Computed values

DFT (r2SCAN) predicts that chalcopyrite MgSiN2 (space group #122) (-3.6% biaxial strain in the (001) plane) has a ΔE vs. the undeformed cell of 17.91 meV atom⁻¹ and an average in-plane normal stress (+ tensile, − compressive) of -7.809 GPa.

optB88-vdW predicts that SnTaTe4 (space group #187) (remark: without LO-TO splitting) has a top zone-centre optical mode of 192 cm^-1.

DFT-PBE gives ordered Sn0.75Si0.25O2 (space group #148) a V/N of 10.4 Å³/atom.

DFT-PBEsol gives ordered In0.75Ga0.25P (space group #65) a D_calc of 5.761 g/cc, a nearest-neighbor distance averaged over all atoms of 2.644 angstrom, a unit cell dimension a of 7.617 angstrom, a lattice constant b of 10.75 angstrom, a c-axis length of 3.788 angstrom and an average distance from the P site to its 6 nearest neighbors of 2.688 angstrom.

rVV10 gives AlB2N2P (space group Cm) (remark: without LO-TO splitting) a top zone-centre optical mode of 1156 cm^-1.

HSE06@PBE gives Mg2CdGe3O6 (space group #8) (at 6 GPa) a calculated band gap Eg of 1.79 eV.

DFT (r2SCAN) gives Ti8C5 (space group #166) (+3% biaxial strain in the (0001) plane, other dimensions held) a nearest-neighbor distance averaged over all atoms of 2.147 angstrom, a d_min(C–first shell) of 2.132 angstrom and a first-shell C bond distance (max.) of 2.218 angstrom.

LAK gives Ti4FeS8 (space group C2/m) (at 5 GPa) an electronic density of states near the Fermi level (within about 0.4 eV) of 0.423 states/eV per atom.

DFT-PBEsol gives CaLi9Co2 (space group #191) a unit cell dimension a of 9.133 angstrom, a c-axis length of 2.856 angstrom, a D_calc of 1.774 g/cc and a nearest-neighbor distance averaged over all atoms of 2.624 angstrom.

DFT-PBE gives HfGeO4 (space group #119) an average electron effective mass of 0.51 mₑ.

DFT-PBEsol predicts that YPdSb (space group F-43m) (on the lattice of YNiSb) has a Poisson's ratio (Hill) of 0.325, a polycrystalline longitudinal sound velocity of 5.394 km s⁻¹, an aggregate shear-wave velocity VS of 2.748 km s⁻¹ and a Debye temperature (elastic) of 334.7 K.

DFT (LDA) gives SnGe2N4 (space group #74) a calculated band gap Eg of 0.57 eV.